Simulation summary

[r2SCAN+rVV10] CoCr2Te4 [C2/m]: net magnetization = 1.07 μB per atom